Simulation summary

Formula  Space group  Case  Method  Remark  ¹¹⁵In isotropic hyperfine constant [MHz]  Axial hyperfine parameter b for indium-115 (with A∥ = a + 2b) [MHz]
bixbyite In2O3  Ia-3, no. 206  Co(In) center, charge 0, spin 2, on the In site with 6 O at a mean 2.18 Å, about S6 symmetry, nucleus: In with 6 O at 2.13 to 2.24 Å, 3.81 Å from the atom with the most spin, mean of 6 alike  DD-PBE0 on HSE06 geometries  the isotropic part lacks core polarization  -1.61  0.69
InGaZnO4  P2/m, no. 10  Ga(Zn)-Vac(Zn) associate, Ga and Zn ordered in rows, charge 0, spin 1/2, about Cs symmetry, nucleus: In with 6 O at 2.13 to 2.24 Å, 2.22 Å from the atom with the most spin, mean of 2 alike  r2SCAN on HSE06 geometries  this charge is never the stable one; the isotropic part lacks core polarization  -174  1.22